Computed values

* intermetallic SrPtCu [Imma]: DFT-r2SCAN 450 nm reflectance 51 %, 550 nm reflectance 55 %, 633 nm reflectance 58 %, 650 nm reflectance 59 %
* molybdenum manganese silicide (Mo2Mn3Si) [P63/mmc]: DFT-r2SCAN net magnetic moment μ 0.00 μB per atom
* intermetallic Zr2Cu3AuAl2 [P3m1]: DFT-r2SCAN optical dielectric constant (real part, 633 nm) 11, optical dielectric constant (imaginary part, 633 nm) 21
* potassium europium oxide (KEuO2) [P63/mmc]: DFT-r2SCAN cell volume per atom 16.9 Å³/atom